Calculated properties

AlN(0001) slab with three F adatoms per four first-layer Al atoms, surface Al atom (bonded to F and 3 N; 1.7 Å below the adsorbate-free surface's top heavy atom; one of 2 alike) beside reacted GaMe3 (split into C2H6Ga (on Al and F) and CH3 (on Al)), coverage = 1.00/nm2; HSE06 ΔSCF on r²SCAN+rVV10 geometries (remark: its lab check passed, but had no case like this; the slab has an unscreened polarization field; the slab's own field lowers the top's lines by roughly 0.55 eV against the substrate's; other products may be lower); Al 2p3/2 CLS relative to the substrate component: -0.52 eV